Calculations on NiPtIr2 (space group I-4m2, no. 119) with MS-PBEl (remark: doubtful: the average over energy may be far from the value at the Fermi level itself, and can even change the other way) yield a density of states within about 0.2 eV of the Fermi level of 1.146 states/eV per atom.
Calculations on InCa2 (space group Cmcm, no. 63) (at a pressure of 1.5 GPa) with DFT-PBEsol (remark: doubtful) yield a density of states within about 0.2 eV of the Fermi level of 0.749 states/eV per atom.
With DFT (LDA), we obtain for Ni2RhIr7 (space group P3m1, no. 156) (remark: doubtful: the average over energy may be far from the value at the Fermi level itself, and can even change the other way) a density of states within about 0.2 eV of the Fermi level of 1.412 states/eV per atom.
With HISS, we obtain for L10 RhV (under +2.25% shear between [110] and [001]) a density of states within about 0.2 eV of the Fermi level of 0.726 states/eV per atom, a mean Fermi velocity of 6.380 10⁵ m/s, an energy relative to the unstrained cell of 1.677 meV/atom and a shear stress of 2.027 GPa.
Calculations on NiPt4Co2Fe (space group P2/m, no. 10) with N12 yield a density of states within about 0.2 eV of the Fermi level of 1.173 states/eV per atom, a spin polarisation near the Fermi level of -59.63 % and a largest spin moment on one atom of 2.769 μB.
Calculations on GaFe6Ge (space group P-6m2, no. 187) with DFT-PBEsol yield a density of states within about 0.2 eV of the Fermi level of 0.650 states/eV per atom, a spin polarisation near the Fermi level of -17.08 % and a largest spin moment on one atom of 2.120 μB.
With mBEEF, we obtain for RuTi2O6 (space group P312) (+0.75% biaxial strain in the (0001) plane) a density of states within about 0.2 eV of the Fermi level of 0.307 states/eV per atom, a spin polarisation near the Fermi level of -99.47 % and a largest spin moment on one atom of 1.370 μB.
With DFT-r2SCAN, we obtain for YCa3 (space group Cmmm, no. 65) a density of states within about 0.2 eV of the Fermi level of 1.677 states/eV per atom and a mean Fermi velocity of 1.891 10⁵ m/s.
With DFT-PBEsol, we obtain for TaTi5 (space group P6/mmm) a density of states within about 0.2 eV of the Fermi level of 1.145 states/eV per atom.
Calculations on CoPdNi2Si4 (space group Pm) (+1.5% biaxial strain in the (001) plane) with MS-B86bl yield a density of states within about 0.2 eV of the Fermi level of 0.258 states/eV per atom, an energy relative to the unstrained cell of 5.246 meV/atom and a mean in-plane stress, positive in tension of 4.447 GPa.
With BLYP+SOC, we obtain for SnPt6Cr (space group P4/mmm, no. 123) a density of states within about 0.2 eV of the Fermi level of 0.958 states/eV per atom, a largest spin moment on one atom of 2.695 μB and a largest orbital moment on one atom, in size of 0.153 μB.
With PBEsol+SOC, we obtain for CdO (space group Pm-3m, no. 221) a density of states within about 0.2 eV of the Fermi level of 0.294 states/eV per atom and a mean Fermi velocity of 1.572 10⁵ m/s.
Calculations on In4CuIr3La2 (space group P-4m2, no. 115) with DFT-PBEsol yield a density of states within about 0.2 eV of the Fermi level of 0.613 states/eV per atom.
With DFT-HSE06, we obtain for FeScSb (space group P63mc, no. 186) a density of states within about 0.2 eV of the Fermi level of 0.306 states/eV per atom, a spin polarisation near the Fermi level of -54.24 % and a largest spin moment on one atom of 2.628 μB.
Calculations on TaVCS2 (space group P3m1, no. 156) with mBEEF yield a density of states within about 0.2 eV of the Fermi level of 0.304 states/eV per atom.
Calculations on Zn7Cu (space group Fm-3m, no. 225) with DFT-PBEsol yield a density of states within about 0.2 eV of the Fermi level of 0.306 states/eV per atom.